At the DFT-r2SCAN level, Pd4Zn2GaSn (space group P4/mmm) shows an elastic constant (C11) of 215 GPa, an elastic constant (C12) of 99.6 GPa, an elastic constant (C13) of 145 GPa, an elastic constant (C33) of 165 GPa, an elastic constant (C44) of 65.1 GPa and an elastic constant (C66) of 16.9 GPa.
According to r2SCAN+rVV10, AuSnF6 (space group P-1) has an elastic constant (C11) of 67.8 GPa, an elastic constant (C12) of 19.0 GPa, an elastic constant (C13) of 40.9 GPa, an elastic constant (C22) of 45.4 GPa, an elastic constant (C23) of 24.6 GPa and an elastic constant (C33) of 63.7 GPa.
At the r2SCAN+U level, La5FeRe3O16 (space group P-1) shows an elastic constant (C24) of 7.4 GPa, an elastic constant (C25) of 7.5 GPa, an elastic constant (C26) of -16.3 GPa, an elastic constant (C34) of 1.5 GPa, an elastic constant (C35) of -9.1 GPa and an elastic constant (C36) of -16.9 GPa.
At the DFT-r2SCAN level, MnIrPdAl (space group I-4m2) shows an elastic constant (C11) of 296 GPa, an elastic constant (C12) of 113 GPa, an elastic constant (C13) of 175 GPa, an elastic constant (C33) of 244 GPa, an elastic constant (C44) of 118 GPa and an elastic constant (C66) of 89.9 GPa.
At the r2SCAN+rVV10 level, C3H8CaNO7P (space group P21) shows an elastic constant (C11) of 65.4 GPa, an elastic constant (C12) of 18.9 GPa, an elastic constant (C13) of 25.6 GPa, an elastic constant (C22) of 54.8 GPa, an elastic constant (C23) of 21.1 GPa and an elastic constant (C33) of 101 GPa.
At the DFT-r2SCAN level, EuAgP (space group P63/mmc) shows an elastic constant (C11) of 144 GPa, an elastic constant (C12) of 55.1 GPa, an elastic constant (C13) of 36.9 GPa, an elastic constant (C33) of 78.3 GPa and an elastic constant (C44) of 37.2 GPa.
According to DFT-r2SCAN, Y5Pt2O12 (space group C2/m) has an elastic constant (C46) of 3.1 GPa.
At the DFT-r2SCAN level, BaCu2SiSeS3 (space group P1) shows an elastic constant (C45) of 2.8 GPa, an elastic constant (C46) of 2.0 GPa and an elastic constant (C56) of 3.1 GPa.